DFT results

We ran HSE06 on r²SCAN geometries on ZnO (P63mc) at a doping level of 2.6×10²¹ cm⁻³ (6.25% substitution of Zn by Bi) (neutral dopants arranged periodically, fixed undoped r2SCAN cell, without spin-orbit interaction) (remark: not checked against measurements) and found that its computed band gap of the undoped host is 2.514 eV.

When a C atom (bonded to 3 H and Al; C-Al 1.99 Å) of intact adsorbed AlMe3 on amorphous HfO2 with 6.7 F atoms/nm² (surface coverage 0.84 nm⁻²) is calculated with r²SCAN+rVV10 (remark: one small patch, and a learned potential made the glass; the surface is metastable, as it has a lower form), the bond length C-H is 1.10 Å and the height above the adsorbate-free surface's top heavy atom is -0.7 Å.

We ran HSE06 on r²SCAN geometries on an O atom (bonded to 1 In and 3 Zn; 3.22 Å from the defect) at an O vacancy holding one H (charge -1; as H on metal; the missing O was bonded to 2 In, 1 Ga and 1 Zn; nearest metals Zn at 1.9 Å, In at 2.3 Å, In at 2.3 Å, Ga at 2.5 Å and In at 3.4 Å) in amorphous oxide with a metal composition of In:Ga:Zn = 1:2:1 (remark: such values missed their lab check; a learned potential made the glass; it may ionize in a larger cell; metals trap two of the electrons, and in HSE06 such forms are almost never as stable as charge +1) and found that its quadrupole coupling C_Q of ¹⁷O is -2.31 MHz.

When antipolar orthorhombic (Pbca) Hf0.75Zr0.25O2 doped with 12.5 cat.% La, charge-compensated by oxygen vacancies on 3.12% of the O sites (zero stress, one Hf21Zr7La4O62 special quasirandom structure (SQS)) is calculated with r²SCAN+rVV10 (remark: not checked against measurements), the energy relative to the polar Pca21 phase is -6.1 meV per formula unit.

We ran r²SCAN-D4/SMD//B3LYP-D4 on the aqueous oxidation of the Si-P bond of Si(OH)3-PH2 (a cluster model of phosphorus-doped silicon) by peracetic acid (3 further explicit waters, etchant at 1 mol/L, multistep oxidation) (remark: this method missed its lab check; in ωB97M-V/SMD it lies below a neighboring minimum, so is no barrier from that side) and found that its Gibbs energy of the third transition state relative to the separated reactants (Si-P breaks and 4 H transfers, 25 °C) is -308.1 kJ/mol.

When the reaction H(surface) + HF(g) → F(surface) + H2(g) on diamond(111), with one H on each top C atom, after replacing 4.6 H per nm² by F (0.88 nm² cell) is calculated with rev-vdW-DF2//r²SCAN+rVV10 (remark: r2SCAN+rVV10 missed its lab check on metals), the mean reaction energy (from zero up to this coverage) is 0.65 eV and the mean reaction energy (from 1.1 per nm² up to this coverage) is 0.66 eV.

We ran HSE06 ΔSCF on r²SCAN+rVV10 geometries on a surface Ti atom (bonded to 5 O, and to I of the adsorbate; 0.8 Å below the adsorbate-free surface's top heavy atom; one of 3 alike) beside intact adsorbed HfI4 on pristine (101) facet of anatase TiO2 (surface coverage 0.86 nm⁻²) (remark: its lab check passed, but had no case like this; less sure, as electrons probably drifted into a level that the hole pulls down; less sure for a transition metal in a compound) and found that its core-level Ti 2p3/2 binding-energy shift (relative to the substrate's own line) is -0.51 eV.

We ran r²SCAN + Landauer transport on Zn substituting for Cu at the (211) twin boundary in θ-CuAl2 (2.71 solute atoms per nm²) (remark: this method missed its lab check on pure metals' clean boundaries; may include another fault beside the boundary; may not be converged) and found that its specific resistance added to the clean boundary's is 0.018 fΩ m², its specific resistance is 0.932 fΩ m², its mean electron reflection probability is 47.0 % and its Landauer conductance per area is 0.5041 ×10¹⁵ S/m².

We ran DFT-PBEsol on the band of the rock of CH3 bonded to Ga (the 2nd highest in wavenumber of 3 such; 2 modes per cell) at the reacting site after the step GaMe3 → GaMe2* + Me* on pristine Ir(111) (cell covering 1.0 square nanometres) (remark: such values missed their lab check in r2SCAN+rVV10; the product may have lower forms) and found that its harmonic wavenumber (intensity-weighted mean) is 668 cm-1.

We ran DFT (r2SCAN) on an In atom (bonded to 5 O; to 6 O without the defect; 2.67 Å from the defect) at an O vacancy with one H 3.6 Å away (charge -1; as H on metal; the missing O was bonded to 2 In, 1 Ga and 1 Zn; the metals nearest to the vacant site are Zn at 1.8 Å, In at 1.8 Å, Zn at 2.5 Å, In at 2.7 Å and In at 3.5 Å) in amorphous oxide with a metal composition of In:Ga:Zn = 4:1:1 (remark: not checked against measurements; a learned potential made the glass; it may ionize in a larger cell; metals trap two of the electrons, and in HSE06 such forms are almost never as stable as charge +1; without the cell's charged background, about 0.2 eV higher per unit of positive charge; with the core hole its sign may differ) and found that its initial-state In 1s binding-energy shift (relative to its element's mean in the defect-free film) is -0.01 eV and its initial-state In 1s binding-energy shift (relative to the same atom without the defect) is -0.15 eV.

We ran ωB97M-V/SMD//B3LYP-D4 with no outer waters on [Ga(C3H4N2)2(OH)(H2O)3]2+ (solvent: water) (octahedral, singlet, ligand bound by 2 ring N, protonated at ring N ×2; ligand, in any protonation state: imidazole) and found that its lowest Wiberg bond order from Ga to the ligand's ring N is 0.46, its highest Wiberg bond order from Ga to the ligand's ring N is 0.47, its Wiberg bond order from Ga to hydroxide is 0.65, its lowest Wiberg bond order from Ga to water is 0.31 and its highest Wiberg bond order from Ga to water is 0.33.

When the substitutional-interstitial Ge-O pair (Ge on the Cu site) in copper (#225) (108 atoms in the defect-free supercell) is calculated with DFT (r2SCAN) (remark: not checked against measurements), the binding energy (of the most stable configuration found, positive if they attract) is -0.002 eV.

We ran r²SCAN on HSE06 geometries on a Mn substitutional on Si in zinc-blende Si0.5Ge0.5 (ordered alloy, charge state +1, spin S = 1, near-Td) (remark: may be spin-contaminated) and found that its net spin on all the Ge atoms is -1.35 electrons, its net spin on all the Mn atoms is 3.93 electrons and its net spin on all the Si atoms is -0.58 electrons.

We ran RPBE//rev-vdW-DF2 on TaF* → Ta* + F* on Si-terminated TaSi2(10-12) with 2.6 SiCl/nm² precoverage (1.53 nm² of surface per periodic cell) (remark: this method puts whole depositions too far uphill) and found that its reaction energy (each species adsorbed separately) is 1.42 eV.

We ran hybrid DFT (HSE06) on C on O's site next to Ga on Zr's site in monoclinic ZrO2 (P21/c) (in its lowest form at each charge) (remark: not checked against measurements) and found that its change in formation energy at a hydrostatic volume change of -1.5% (charge +1, Fermi level at the valence band top) is 9 meV, its change in formation energy at a hydrostatic volume change of +1.5% (charge +1, Fermi level at the valence band top) is -36 meV, its change in formation energy at -2% biaxial strain in the (001) plane (charge +1, Fermi level at the valence band top) is 264 meV, its change in formation energy at +2% biaxial strain in the (001) plane (charge +1, Fermi level at the valence band top) is -338 meV, its change in formation energy at -1% strain under uniaxial stress along [100] (charge +1, Fermi level at the valence band top) is 97 meV and its change in formation energy at +1% strain under uniaxial stress along [100] (charge +1, Fermi level at the valence band top) is -107 meV.

Experimentally, Co (Fm-3m) has a mean surface energy of 1.95 J/m² (solid at melting point). We ran LDA on rescaled PBEsol geometries on the (100) surface of Co (Fm-3m) (unreconstructed) (remark: not checked against measurements) and found that its surface energy is 3.2 J/m².

We ran transition-state theory with Eckart tunneling on PBE0-D3(BJ)//ωB97X-D3(BJ) on the gas-phase oxidative addition Ru(chd)(CO)2 + HF → RuH(chd)F(CO)2 (chd: 1,3-cyclohexadiene) (remark: the same calculation in ωB97M-V missed its lab check on rates; may be far slower at low pressure) and found that its log10 of the rate constant in cm³ molecule⁻¹ s⁻¹ (100 °C, high-pressure limit) is -25.5, its log10 of the rate constant in cm³ molecule⁻¹ s⁻¹ (200 °C, high-pressure limit) is -22.9, its log10 of the rate constant in cm³ molecule⁻¹ s⁻¹ (300 °C, high-pressure limit) is -21.2 and its log10 of the rate constant in cm³ molecule⁻¹ s⁻¹ (400 °C, high-pressure limit) is -20.0.

We ran RPBE on r²SCAN geometries on In diffusing by the vacancy mechanism in niobium nitride (#187) (substitutional on the N site, paired with V_N) (remark: the same calculation in r2SCAN missed its lab check) and found that its activation energy of diffusion at a fixed vacancy concentration is 2.33 eV.

When an O atom (bonded to 2 In and 2 Ga; 2.88 Å from the defect) at an O vacancy with one H 2.9 Å away (charge -1; as H on metal; the missing O was bonded to 1 In, 1 Ga and 2 Zn; the metals nearest to the vacant site are Ga at 1.7 Å, In at 1.9 Å, Zn at 2.2 Å, Zn at 2.3 Å and In at 3.6 Å) in amorphous In-Ga-Zn oxide (In:Ga:Zn = 3:2:1) is calculated with DFT (r2SCAN) (remark: not checked against measurements; a learned potential made the glass; it may ionize in a larger cell; metals trap two of the electrons, and in HSE06 such forms are almost never as stable as charge +1; without the cell's charged background, about 0.2 eV higher per unit of positive charge; with the core hole its sign may differ), the initial-state O 1s binding-energy shift (relative to its element's mean in the defect-free film) is -0.03 eV and the initial-state O 1s binding-energy shift (relative to the same atom without the defect) is -0.27 eV.

When the gas-phase dissociative ionization e⁻ + V(NMe2)3 → V(NMe2)2 + NMe2⁺ (rearranged) + 2 e⁻ is calculated with r²SCAN-D4//ωB97X-D3(BJ) (remark: not checked against measurements), the thermochemical threshold energy at 0 K is 9.01 eV.

When AlN(10-10), with one NH2 on each top Al and one H on each top N, after replacing 2.2 NH2 per nm² by Br (0.93 nm² cell) is calculated with r²SCAN+rVV10, the number of broken back bonds in the cell is 0.

We ran HISS on a Si substitutional on Ga neighboring an In monovacancy in IGZO (#10) (ordered-cation cell, In site, coordination number 6 (O), d_avg = 2.19 Å, M = 1 μB (q = -1), M = 0 μB (q = -2)) (remark: such values missed their lab check) and found that its relaxation energy (charge -1, from the geometry of charge -2) is 1.29 eV, its Huang Rhys factor (charge -1, from the geometry of charge -2) is 41, its effective phonon energy (charge -1, along the -1/-2 configuration coordinate) is 27 meV, its relaxation energy (charge -2, from the geometry of charge -1) is 1.40 eV, its Huang Rhys factor (charge -2, from the geometry of charge -1) is 39 and its effective phonon energy (charge -2, along the -1/-2 configuration coordinate) is 32 meV.

When an ordered monolayer of the alcohol C12H26O (R-OH → RO* + H*, R = dodecyl, H* on a surface anion) on clean MgO(100) surface (Γ = 4.55 molecules nm⁻², 2/cell) is calculated with rev-vdW-DF2 (remark: not checked against measurements; protons moved, so the layer isn't quite the equation's product), the reaction energy per molecule (from the uncoated surface and the gas, negative if favourable) is -1.72 eV and the reaction energy per area (from the uncoated surface and the gas, negative if favourable) is -7.8 eV/nm².

When the etch step (*N)2(*NH)SiF + HF(g) + HF(g) → (*N)(*NH)SiF2 + *NH + HF(g) (HF breaking the Si-N back bond (to *N), with a second HF as the proton's relay) on Si3N4 (amorphous, surface F: 4.3 nm⁻², surface NH: 4.3 nm⁻²) (reacting Si: initial d(Si-F) = 1.59 Å, d(Si-N) = 1.69, 1.80, 1.84 Å, 1.80 Å bond broken, 1.16 nm² supercell) is calculated with r²SCAN+rVV10 (remark: a ligand bridges two atoms, which the equation doesn't show; its edge-sharing tetrahedra may be unusually reactive; one patch of a glass that a learned potential made; one site of one small amorphous model; the surface is metastable, as it has a lower form), the highest occupied level of the slab (after the step, with any gaseous product gone, relative to vacuum) is -6.34 eV, the lowest unoccupied level of the slab (after the step, with any gaseous product gone, relative to vacuum) is -2.06 eV and the change in the cell's outward dipole (after the step, with any gaseous product gone, from the surface before the step) is -0.02 e Å.